When ZnCs2O2 (I4/mmm) is calculated with r2SCAN meta-GGA, the net magnetization is 0.0 μ_B/atom. We ran r2SCAN meta-GGA on Nb14Pt2N13 (P3m1) and found that its density is 9.27 g/cm3, its energy relative to competing phases is 103 meV/atom, its E_coh is 6.82 eV/atom and its electronic DOS g(EF) is 0.23 per eV per atom. When W7Ti2NaSi18N36 (P-6m2) is calculated with r2SCAN meta-GGA, the mean atomic volume is 12 Å^3/atom. When Al2Be3Ge3As8 (I-43m) is calculated with DFT (PBEsol), the density is 4.55 g/cm3 and the energy relative to competing phases is 53 meV/atom. When NiMnO3 (R-3) is measured, the ordered moment is 2.2 μB (for Mn, neutron diffraction) and the saturation magnetisation is 0.126 T (ilmenite, 298 K). We ran r2SCAN+U on ilmenite-type NiMnO3 (R-3) and found that its largest atomic magnetic moment is 2.57 Bohr magnetons, its saturation magnetization is 0.25 T and its energy of the lowest non-ferromagnetic order relative to the ferromagnetic state is -62 meV per magnetic atom. When Ni12TaGe3 (P4/mmm) is calculated with r2SCAN meta-GGA, the shear modulus is 101 GPa and the Young's modulus E is 264 GPa. We ran r2SCAN meta-GGA on Y2Ba3O6 (Cmce) and found that its weighted surface energy of the Wulff shape is 0.71 J m-2, its percentage of total facet area from the dominant form in the equilibrium morphology is 41 %, its flatness of the equilibrium crystal shape is 1.32, its elongation of the Wulff shape is 1.14 and its formation energy of a 5 nm nanoparticle is -3.115 eV/atom. When BaSi4O9 (P-6c2) is calculated with HSE06 hybrid DFT, the min[E_CB2(k) − E_CB1(k)] for k near the CBM (HSE06, up to 5 eV) is 1.04 eV.